Within r²SCAN, Cd1 In1 Rh2 (Fm-3m) is found to have an interband ε2 (0.5 eV) of 14, an interband ε2 (0.75 eV) of 17, an interband ε2 (1 eV) of 19, an interband ε2 (1.25 eV) of 22, an interband ε2 (1.5 eV) of 21 and an interband ε2 (2 eV) of 19.
Within r²SCAN, Mg1 O6 Os1 Sr2 (I4/m) is found to have an interband ε2 (3 eV) of 5.8 and an interband ε2 (5 eV) of 1.1.
CaCu3Al5 (Cmcm) was studied in r²SCAN, where its interband ε2 (3 eV) equals 16 and its interband ε2 (5 eV) equals 4.6.
Within r²SCAN, Cu3 S4 Si1 (I-42m) is found to have an interband ε2 (3 eV) of 0.29 and an interband ε2 (5 eV) of 8.7.
Ba2SrZn6 (P6/mmm) was studied in r²SCAN, where its interband ε2 (3 eV) equals 5.0 and its interband ε2 (5 eV) equals 3.7.
Within r²SCAN, Mo1 Rh3 V1 (C2/c) is found to have an interband ε2 (3 eV) of 28 and an interband ε2 (5 eV) of 8.1.
Ag2 O1 Sr4 (I4/mmm) was studied in r²SCAN, where its interband ε2 (3 eV) equals 3.9 and its interband ε2 (5 eV) equals 2.0.
C2 S2 Sc3 Zr1 (P3m1) was studied in r²SCAN, where its interband ε2 (0.5 eV) equals 4.2, its interband ε2 (0.75 eV) equals 4.9, its interband ε2 (1 eV) equals 0.05, its interband ε2 (1.25 eV) equals 0.05, its interband ε2 (1.5 eV) equals 1.6 and its interband ε2 (2 eV) equals 7.7.